First-principles data

## Ge4SSeTe2 (#6), point defect V_Ge (q = 0) (next to 1 Se and 2 Te), periodic cell with 32 atoms
rVV10 results
mean outward relaxation of the nearest neighbours around the defect: 0.490 angstrom
largest atomic shift in the host crystal: 1.197 angstrom